Simulation summary

Task: estimate the HSE06 result for orthorhombic GdPd₂Ga₂Si [Cmmm].
Answer: calculated energy band gap 0.00 eV

Q: What does MS-PBEl give for Se_O (site 2 of 2) in monoclinic NaZnSO₄F [C2/c] (substituted fraction x = 1/16) (remark: doubtful: it includes the strain energy of another functional's geometry)?
A: The energy of substitution is 2.94 eV.

Task: estimate the r2SCAN+D3(BJ) result for a neutral Se-on-Te antisite (site 6 of 8) in Bi4Sb2SeTe8 [P3m1] (45-atom cell, from the pure elements).
Answer: energy of formation -0.21 eV

Task: estimate the r2SCAN result for neutral Ptᵢ in tetragonal La₂Pt₃NiAl₄ [P4̄m2] (30 atoms per supercell, pure elements as reference).
Answer: energy of formation -0.95 eV

Q: What does DD-r2SCANH give for Cs2RbAlCl6 [Fm-3m]?
A: The calculated widest band gap in the vicinity of the Fermi level is 8.201 eV and the calculated energy separation between the highest filled and lowest empty states is 8.201 eV.

Q: What does SCAN+rVV10 give for neutral C_Bi in tetragonal MgLa₂CBi [P4/mmm] (cell size N_atoms = 40) (remark: doubtful)?
A: The density of states within about 0.4 eV of the Fermi energy is 0.389 states/eV per atom.

Q: What does r2SCAN give for neutral V_Si in tetragonal BaCoSi [P4/nmm] (24 atoms per supercell, pure elements as reference) (remark: doubtful)?
A: The energy of formation is 3.39 eV.

Task: estimate the r2SCAN+SOC result for hexagonal Y₃PtGa₃Sn₂ [P6̄2m].
Answer: density of states within about 0.2 eV of the Fermi energy 0.425 states/eV per atom

Task: estimate the AM05 result for K_La in monoclinic La₂Fe₂Al₂C [C2/m] (substituted fraction x = 1/8).
Answer: density of states within about 0.4 eV of the Fermi energy 0.789 states/eV per atom

Q: What does OFR2 give for the (001) face of orthorhombic WAg [Cmme] (9.3 Å thick layer) (remark: doubtful: it includes the strain energy of another functional's geometry)?
A: The surface energy σ is 1.14 J/m².

Task: estimate the PBEsol result for Al_Sn in rhombohedral SnGe₄SSe₄ [R3m] (substituted fraction x = 1/4).
Answer: energy of substitution 0.28 eV

Task: estimate the r2SCAN result for a (101)-oriented film of V₈Pt (roughly 11 Å in thickness, corresponding to a {310} face of the cubic parent).
Answer: calculated energy band gap 0.00 eV

Q: What does r2SCAN+SOC give for tetragonal Sc₅ZrAu₄ [P4/mmm]?
A: The density of states within about 0.2 eV of the Fermi energy is 0.777 states/eV per atom.

Task: estimate the r2SCAN+rVV10 result for monoclinic ordered MoS₀.₇₅Te₁.₂₅ [Cm].
Answer: formation energy -0.53 eV per atom

Q: What does r2SCAN give for trigonal SnSi₆C [P3m1]?
A: The lattice constant a is 3.748 Å and the lattice constant c is 12.62 Å.

Task: estimate the rVV10 result for a sheet of Li2IrCl6 [R-3] (2 layers).
Answer: energy of cleavage 0.29 J/m²

Task: estimate the PBEsol result for the (112̄0) face of rhombohedral Co₃Ag₂Cu₂ [R3m] (3.9 Å thick layer).
Answer: density of states within about 0.2 eV of the Fermi energy 0.742 states/eV per atom, near-EF spin polarization -61.75 % and maximum local spin moment 1.917 μ_B

Q: What does r2SCAN give for Sc substituting for Ca in CaTiNbIr2 [I-4m2] (1 in 5)?
A: The lattice constant a is 4.350 Å, the lattice constant c is 10.49 Å, the mean dopant-site bond length (CN = 16) is 3.349 Å and the volumetric strain based on volume per atom is -0.904 %.

Task: estimate the LDA result for triclinic TaSnS₂Se₂ [P1̄].
Answer: density of states within about 0.4 eV of the Fermi energy 0.334 states/eV per atom

Q: What does LDA give for orthorhombic Ca₂Ir₂Ni [Immm]?
A: The volume per atom is 18.6 Å³ per atom.

Task: estimate the PBEsol result for KAuCl2 [P63/mmc] (remark: doubtful).
Answer: directionally averaged hole effective mass (harmonic mean) 2.030 m_e

Task: estimate the SG4 result for the (112̄0) face of trigonal Y₂SSeH₂ [P3̄m1] (3.8 Å thick layer).
Answer: calculated energy band gap 1.28 eV

Q: What does HSE06 give for monoclinic Cs₂HgI₄ [P2₁]?
A: The calculated widest band gap in the vicinity of the Fermi level is 2.990 eV and the calculated energy separation between the highest filled and lowest empty states is 2.990 eV.

Q: What does BLYP give for TiHfCN [P4/mmm]?
A: The density of states within about 0.2 eV of the Fermi energy is 0.296 states/eV per atom and the average vF is 6.636 10⁵ m/s.

Q: What does PBEsol give for neutral V_Al in trigonal BaSrAl₄O₈ [P3̄1m] (cell size N_atoms = 42)?
A: The net spin magnetization integrated over the cell is 3 μ_B and the maximum local spin moment is 0.609 μ_B.

Q: What does rVV10 give for a two-dimensional structure of trigonal Ge₂Te₃ [P3̄1m] (2-layer stack)?
A: The work function is 5.18 eV.

Task: estimate the r2SCAN+D4 result for the (100) surface of LaAgOSe [P4/nmm] (10.2 Å film).
Answer: calculated smallest direct gap 1.204 eV

Task: estimate the r2SCAN result for the (100) face of orthorhombic CsYbI₃ [Pnma] (8.6 Å thick layer) (remark: doubtful).
Answer: calculated energy band gap 1.23 eV

Q: What does rMS-RPBEl give for the (010) surface of Ca2CoTeO6 [P21/c] (8.4 Å film)?
A: The E_vac − E_VBM is 4.95 eV.

Task: estimate the HSE06 result for Te_I in tetragonal SrAcO₂I [I4mm] (substituted fraction x = 1/5) (remark: doubtful: it includes the strain energy of another functional's geometry).
Answer: energy of substitution 2.30 eV

Q: What does PBEsol give for neutral Pt_Pd (6-fold site) in monoclinic Sr₃PtPd₈ [C2/m] (36 atoms per supercell, pure elements as reference)?
A: The energy of formation is -0.06 eV.

Q: What does MGGAC give for tetragonal ordered In₀.₂Al₀.₈Sb [I4̄m2]?
A: The calculated smallest direct gap is 1.786 eV.